[LDA on r2SCAN+rVV10 geometries] slab model of the monoclinic ZrO2 (-111) surface (P21/c, free-standing, 6 cation layers), 2×1 cell, bare, doped with 1 Si for Zr per 89 Å² cell, dopants in the second cation layer (remark: the same calculation in r2SCAN+rVV10 missed its lab check): segregation energy from the film's middle (negative if favorable) = -0.216 eV per Si
[r2SCAN+rVV10] slab model of the monoclinic Hf0.5Zr0.5O2 (-111) surface (P21/c, free-standing, 6 cation layers), Hf and Zr in alternate planes, 2×1 cell, bare, doped with 1 Si for Hf per 88 Å² cell, dopants in the second cation layer (remark: this method missed its lab check): segregation energy from the film's middle (negative if favorable) = -0.049 eV per Si